diamond cubic Si, nearest-neighbor Au_Si–H_i pair, charge -1, C1 but nearly Cs symmetry, local vibrational mode: the only one, mainly a stretch of Au-H
functional: r²SCAN
mode frequency (harmonic): 1923 cm^-1
harmonic vibrational frequency (64-site supercell, single k-point): 1929 cm^-1
ω_harm (defect H → D): 1363 cm^-1

alpha-quartz SiO2, nearest-neighbor C_Si–Hf_Si pair, charge 0, C1 symmetry, local vibrational mode: the 2nd highest of 5, in a phonon gap
functional: r²SCAN
remark: its lab check passed, but had no case like this; the structure may be metastable in r2SCAN
mode frequency (harmonic): 1010 cm^-1